{"formula": "Mg3ZnHg2O6", "sg": "Pm, #6", "xc": "SevenNet-l3i5+D3(BJ) (machine-learned potential)", "energy of formation [eV per atom]": -1.7}
{"formula": "TlSbF4", "sg": "C2, #5", "xc": "PBEsol", "energy of formation [eV per atom]": -2.1}
{"formula": "Hg6SeS5", "sg": "P1", "xc": "LDA", "energy of formation [eV per atom]": -0.3}
{"formula": "ZnCdAt4", "sg": "I-4, #82", "case": "SL with (m, n) = (1, 1)", "xc": "r2SCAN", "energy of formation [eV per atom]": -0.8}